{"compound": "C₆H₁₈Cl₂N₁₈NiO₄", "space_group": "P3", "method": "r2SCAN+rVV10", "net magnetization [T]": 0.053}